r²SCAN+D4 predicts that Ga2Se5 (P21) has a density of 4.72 g/cm³.

r²SCAN predicts that AuSb4 (R-3m) has a formation energy of 0.00 eV/atom.

HSE06 gives PbF3 (R-3) a calculated band gap of 3.66 eV.

r²SCAN+rVV10 predicts that NaWO3(OH)·H2O (P21) has a formation energy of -1.75 eV/atom.